DFT results

[B2GP-PLYP-D3(BJ)//ωB97X-D3(BJ)] the gas-phase dissociation BFBr → BF + Br (remark: not checked against measurements): bond cleavage energy at 0 K = 2.12 eV
[ωB97M-V//ωB97X-D3(BJ)] removal of NH2 from gaseous B(NH2)3 to leave B(NH2)2 (remark: not checked against measurements): bond cleavage energy at 0 K = 5.42 eV
[PBE0-D3(BJ)//ωB97X-D3(BJ)] the gas-phase dissociation Sn(tBu) → Sn + tBu (remark: not checked against measurements; an atom's spin-orbit lowering may be too small): bond cleavage energy at 0 K = 1.68 eV
[ωB97M-V//ωB97X-D3(BJ)] gas-phase dissociation CH3CF2 → CH2=CF2 + H, parent molecule: 1,1-difluoroethyl radical (remark: not checked against measurements): bond cleavage energy at 0 K = 1.65 eV
[B2GP-PLYP-D3(BJ)//ωB97X-D3(BJ)] the gas-phase dissociation SiH2(NSi2H6) → SiH(NSi2H6) + H (remark: not checked against measurements): bond cleavage energy at 0 K = 2.31 eV
[PBE0-D3(BJ)//ωB97X-D3(BJ)] SnCl + Br channel of gas-phase SnClBr dissociation (remark: not checked against measurements): bond cleavage energy at 0 K = 3.40 eV
[B2GP-PLYP-D3(BJ)//ωB97X-D3(BJ)] the gas-phase dissociation CuH(dmap) → Cu(dmap) + H, dmap: 1-dimethylamino-2-propoxo (remark: not checked against measurements; the double hybrid and the other functionals disagree): bond cleavage energy at 0 K = 1.65 eV
[CCSD(T)//ωB97X-D3(BJ)] CHBrI + I channel of gas-phase CHBrI2 dissociation (remark: not checked against measurements): bond cleavage energy at 0 K = 1.88 eV